Simulation summary

Crystal, Space group, Case, Method, Remark, Result
FeMnYGe2, "I-4m2, tetragonal", (001) in-plane biaxial strain of -0.75%, r2SCAN, doubtful, "orbital moment of the most magnetic element 0.013 μB; energy relative to the unstrained cell 1.178 meV/atom; mean in-plane stress, positive in tension -1.453 GPa"
Sr2LaTaO6, R-3, -, PBEsol, doubtful, hole mass (harmonic mean over directions) 2.901 m_e
HgB2C8N8, "P-3m1, trigonal", under an applied pressure of 1 GPa, LDA, -, calculated band gap 4.47 eV
MnSTe, "F-43m, cubic", -, vdW-DF-cx, -, formation energy -0.65 eV per atom
La3Cu, Imm2, -, PET-OMat-S (machine-learned potential), -, bulk modulus 29 GPa
IrCr3, "Pm-3n, cubic", under an applied pressure of 10 GPa, LDA, -, density of states within about 0.2 eV of the Fermi level 1.372 states/eV per atom
HgRbCsTe, "P-43m, cubic", -, DD-r2SCANH, -, calculated band gap 3.00 eV
Pb4Cd2TeSSe4, C2, -1.6% biaxial strain in the (100) plane, M06-SX, -, calculated smallest direct gap 1.117 eV